First-principles data

MnF3 in C2/c was studied in hybrid DFT (HSE06), where its magnetization M equals 1.0 Bohr magnetons per atom.
CeAlBO₅ in #14 was studied in DFT (r2SCAN), where its magnetization M equals 0.0 Bohr magnetons per atom.
Within DFT (r2SCAN), Fe₂MoAl in #225 is found to have a magnetization M of 0.0 Bohr magnetons per atom.
CaSO₄ in #147 was studied in DFT (r2SCAN), where its magnetization M equals 0.0 Bohr magnetons per atom.
Mn6Fe17O32 in P2/m was studied in r²SCAN+U, where its magnetization M equals 0.9 Bohr magnetons per atom.
Within r²SCAN+rVV10, AuSn₂SiAs₃ in #55 is found to have a magnetization M of 0.0 Bohr magnetons per atom.
Within r²SCAN+rVV10, LaRhAuZn in #51 is found to have a magnetization M of 0.0 Bohr magnetons per atom.
NaMoO2 in C2/m was studied in hybrid DFT (HSE06), where its magnetization M equals 0.0 Bohr magnetons per atom.
LaGaO₃ in #127 was studied in DFT (r2SCAN), where its magnetization M equals 0.0 Bohr magnetons per atom.
Within DFT (r2SCAN), WGa9 in C2/m is found to have a magnetization M of 0.0 Bohr magnetons per atom.
Within DFT (r2SCAN), WFe₃Co₈Ga₄ in #123 is found to have a magnetization M of 1.1 Bohr magnetons per atom.
Within r²SCAN+rVV10, CuGaP in #164 is found to have a magnetization M of 0.0 Bohr magnetons per atom.
Within DFT (r2SCAN), Ba₂GaO₃ in #7 is found to have a magnetization M of 0.0 Bohr magnetons per atom.
ZnGaSnSb₃ in #82 was studied in r²SCAN+rVV10, where its magnetization M equals 0.0 Bohr magnetons per atom.
Within DFT (r2SCAN), ZnTi₂GeS₆ in #74 is found to have a magnetization M of 0.0 Bohr magnetons per atom.
FeCoRhSbAs₄ in #1 was studied in r²SCAN+rVV10, where its magnetization M equals 0.0 Bohr magnetons per atom.